Within DFT-PBEsol, the Si-doped Σ11(113)[1-10] symmetric tilt grain boundary in bcc W (with 1.0 solute atoms per square nanometre) (remark: the same calculation in r2SCAN missed its lab check) is found to have a segregation energy at the most stable site, relative to the most stable site in bulk W (negative = bound) of -1.71 eV.